LC-ωPBE-D3(BJ)/SMD//B3LYP-D4 predicts that the aqueous cleavage of the Sn-O bond of Sn(OH)F2-OSn(OH)3 (a cluster model of SnO2) by H2O2 (keeping its O-O bond) (3 further explicit waters, etchant at 1 mol/L, a path on which the metal first binds the new group) (remark: this method missed its lab check; rough, as its top isn't a saddle; the metal has fewer neighbors than in many solids, so may react far more easily than its film; the metal may hold too few waters; ωB97M-V's barriers on metals are below measured ones; forms with a further bridge, which can be much lower, were left out) has an activation free energy at 25 °C (largest rise from the reactants or any earlier minimum, on or off the pathway) of 59.3 kJ mol⁻¹ and a log10 of the Eyring rate constant per bond (s⁻¹) at 25 °C and 1 M etchant of 2.4. ωB97M-V/SMD//B3LYP-D4 gives the aqueous cleavage of the Si-O bond of Si(OH)3-OPO(OH)2 (a cluster model of phosphosilicate glass) by OH⁻ with N(CH3)4⁺ (associative reaction path, 1 M etchant as a preformed complex, 3 added explicit waters) (remark: this method missed its lab check) an effective activation Gibbs energy at 25 °C (maximum rise above the lowest preceding minimum, reactants included) of 50.9 kJ mol⁻¹ and a log10 of the Eyring rate constant per bond (s⁻¹) at 25 °C and 1 M preassociated etchant of 3.9.